{"compound": "MgGaAlSe₂TeS", "space_group": "P1", "method": "PET-MAD-S 1.6 (machine-learned potential)", "Hill shear modulus [GPa]": 20.67, "Young's modulus E in the Hill approximation [GPa]": 52.22, "maximum zone-centre vibrational frequency of the computational cell [cm⁻¹]": 406.4, "formation energy referenced to the C2 phases of MgGaAlSe₂Te₂ and MgGaAlSe₂S₂ [meV atom⁻¹]": 9.841, "Poisson's ratio (Voigt–Reuss–Hill average)": 0.263, "longitudinal sound speed in the polycrystalline material [km s⁻¹]": 4.040}
{"compound": "TaWMoSi6", "space_group": "I4mm", "method": "PET-MAD-S 1.6 (machine-learned potential)", "Hill shear modulus [GPa]": 165.4, "Young's modulus E in the Hill approximation [GPa]": 382.0, "C11 [GPa]": 330.5, "C12 [GPa]": 111.1, "C13 [GPa]": 79.13, "C33 [GPa]": 471.1}
{"compound": "AgCu₂Al₂", "space_group": "P4/mbm", "method": "PET-MAD-S 1.6 (machine-learned potential)", "Hill shear modulus [GPa]": 38.57, "Young's modulus E in the Hill approximation [GPa]": 103.2, "C11 [GPa]": 129.9, "C12 [GPa]": 91.93, "C13 [GPa]": 91.56, "C33 [GPa]": 150.2}
{"compound": "ordered Li₃PTe₁.₅Se₂.₅", "space_group": "P1", "method": "PET-OMat-S (machine-learned potential)", "Hill shear modulus [GPa]": 9.22, "Young's modulus E in the Hill approximation [GPa]": 24.38, "maximum zone-centre vibrational frequency of the computational cell [cm⁻¹]": 411.9, "formation energy referenced to the Pmn21 phases of Li₃PSe₄ and Li₃PTe₄ [meV atom⁻¹]": 1.249, "Poisson's ratio (Voigt–Reuss–Hill average)": 0.321, "longitudinal sound speed in the polycrystalline material [km s⁻¹]": 3.158}
{"compound": "ordered YTe₀.₅S₀.₅", "space_group": "R3m", "method": "MACE-MPA-0 (machine-learned potential)", "Hill shear modulus [GPa]": 47.32, "Young's modulus E in the Hill approximation [GPa]": 117.6, "C11 [GPa]": 129.6, "C12 [GPa]": 41.49, "C13 [GPa]": 52.14, "C33 [GPa]": 134.5}
{"compound": "Sc₄InBiN₂", "space_group": "P-6m2", "method": "PET-MAD-S 1.6 (machine-learned potential)", "Hill shear modulus [GPa]": 72.05, "Young's modulus E in the Hill approximation [GPa]": 173.5, "C11 [GPa]": 200.4, "C12 [GPa]": 55.47, "C13 [GPa]": 43.45, "C33 [GPa]": 194.0}
{"compound": "SrSn₂Se₃", "space_group": "P-3m1", "method": "SevenNet-0 (machine-learned potential)", "Hill shear modulus [GPa]": 19.03, "Young's modulus E in the Hill approximation [GPa]": 49.87, "C11 [GPa]": 68.36, "C12 [GPa]": 27.49, "C13 [GPa]": 36.19, "C33 [GPa]": 57.69}
{"compound": "ordered BiI₀.₅Br₂.₅", "space_group": "P1", "method": "PET-OMAD-S+D3(BJ) (machine-learned potential)", "Hill shear modulus [GPa]": 7.13, "Young's modulus E in the Hill approximation [GPa]": 18.33, "maximum zone-centre vibrational frequency of the computational cell [cm⁻¹]": 165.5, "formation energy referenced to the R-3 phases of BiBr₃ and BiI₃ [meV atom⁻¹]": 1.534, "Poisson's ratio (Voigt–Reuss–Hill average)": 0.284}